{"compound": "potarite (PdHg)", "space_group": "P4/mmm", "system": "+3% shear strain between [100] and [001]", "method": "MACE-MPA-0 (machine-learned potential)", "remark": "without LO-TO splitting", "ω_max(Γ) [cm^-1]": 145}
{"compound": "Mg4ZnTe5", "space_group": "R-3m", "method": "N12", "formation energy per atom [eV per atom]": -0.51}
{"compound": "cinnabar (mercuric sulfide)", "system": "(11-20)-plane biaxial strain: +1.5%", "method": "r²SCAN+D3(BJ)", "E_strain [meV atom⁻¹]": 1.537, "average in-plane stress (tensile positive) [GPa]": 0.711}
{"compound": "trigonal Br1 Cu1 I1 Na1", "space_group": "P3m1, trigonal", "method": "PET-OMat-S (machine-learned potential)", "frequency of the lowest Γ-point optical mode (negative values denote imaginary frequencies) [cm^-1]": 28.84}